| crystal | space group | case | theory | computed lowest direct bandgap [eV] |
|---|---|---|---|---|
| In2O6SnZn | R3 | uniaxial [0001] strain of +1.2% | HSE06 | 2.967 |